Calculated properties

NSe2Br3 (Fmm2) by r2SCAN+D4 → ΔE_f 0.18 eV/atom
FeTe₂Y₆ (P6̄2m, #189) by GGA-PBE → ΔE_f -0.63 eV/atom
Li₂MnOSe (I4/mmm, #139) by r²SCAN → ΔE_f -1.62 eV/atom
zinc-blende magnesium monosulfide by r²SCAN → ΔE_f -1.65 eV/atom; vs lab value: MgS (Fm-3m): formation enthalpy = -347 kJ/mol (298 K)
B₂Be₂O₅ (Pna2₁, #33) by r²SCAN → ΔE_f -2.75 eV/atom
RbAgTe (P4/nmm) by GGA-PBE → ΔE_f -0.60 eV/atom
O₄Sb₂Sr (C2/c, #15) by r2SCAN+rVV10 → ΔE_f -1.99 eV/atom
cobalt metagermanate (Fdd2, #43) by r2SCAN+U → ΔE_f -1.46 eV/atom
CrGaO₃ (R3̄, #148) by r2SCAN+U → ΔE_f -2.26 eV/atom
CrMnO₃ (Ibca, #73) by r²SCAN → ΔE_f -2.20 eV/atom
GdNaS₄Si (P2₁/c, #14) by r²SCAN → ΔE_f -1.55 eV/atom
Cl₂OSi (P1̄, #2) by r2SCAN+rVV10 → ΔE_f -2.07 eV/atom
B₂CoTa (Pnma, #62), without spin polarization by r²SCAN → ΔE_f -0.61 eV/atom
HfNNaO (R3̄m, #166) by r2SCAN+rVV10 → ΔE_f -2.26 eV/atom
BaO₆Pa₂ (I4/mmm, #139) by r²SCAN → ΔE_f -3.77 eV/atom
UON (P4/nmm) by r²SCAN → ΔE_f -2.62 eV/atom